First-principles data

[GGA-PBEsol] LaIrZn₁₁ [P1̄], neutral vacant Zn site (Va_Zn) (next to 1 Ir, 1 La and 12 Zn), 26-atom cell: D(E) averaged from about 0.4 eV below to about 0.4 eV above EF = 0.383 states/eV per atom
[EAM (force field)] Fe2CoNi [R3m] (remark: without LO-TO splitting): highest optical phonon frequency at Γ = 293 cm⁻¹